r2SCAN gives La₆Mg₅Al (space group Cmmm, No. 65) an absorption of a small sphere in water (400 to 700 nm) of 18 μm²/μm³ and an absorption of a small sphere in water (700 to 1350 nm) of 4.5 μm²/μm³.
r2SCAN gives Hf₂Mo₃Al₄ (space group Fmmm, No. 69) an absorption of a small sphere in water (400 to 700 nm) of 11 μm²/μm³ and an absorption of a small sphere in water (700 to 1350 nm) of 4.2 μm²/μm³.
r2SCAN gives Cu₆Zn₆Sn (space group Immm, No. 71) an absorption of a small sphere in water (400 to 700 nm) of 10 μm²/μm³ and an absorption of a small sphere in water (700 to 1350 nm) of 1.8 μm²/μm³.
r2SCAN predicts that MnCo₃ (space group P6̄m2, No. 187) has an absorption of a small sphere in water (400 to 700 nm) of 13 μm²/μm³ and an absorption of a small sphere in water (700 to 1350 nm) of 3.8 μm²/μm³.
r2SCAN gives Sc3ZrRu (space group C2/m) an absorption of a small sphere in water (400 to 700 nm) of 15 μm²/μm³ and an absorption of a small sphere in water (700 to 1350 nm) of 4.9 μm²/μm³.
r2SCAN gives Ta₂Cr₃Ge (space group P6₃/mmc, No. 194) an absorption of a small sphere in water (400 to 700 nm) of 11 μm²/μm³ and an absorption of a small sphere in water (700 to 1350 nm) of 3.1 μm²/μm³.
r2SCAN+rVV10 predicts that Y₈C₃O (space group R3̄m, No. 166) has an absorption of a small sphere in water (400 to 700 nm) of 21 μm²/μm³ and an absorption of a small sphere in water (700 to 1350 nm) of 9.7 μm²/μm³.
r2SCAN gives Ba₂Zn₄AlGe₃ (space group P4̄m2, No. 115) an absorption of a small sphere in water (400 to 700 nm) of 11 μm²/μm³ and an absorption of a small sphere in water (700 to 1350 nm) of 7.0 μm²/μm³.